Computed values

crystal; case; method; remark; quadrupole coupling C_Q of ⁷¹Ga [MHz]
InGaZnO₄ quenched into the amorphous state at 270 K ps⁻¹; Ga atom (bonded to 4 O at 1.80 to 1.86 Å), defect-free, melt-quenched sample 3; r²SCAN with semicore states; "such values missed their lab check; a learned potential made the glass"; 13.5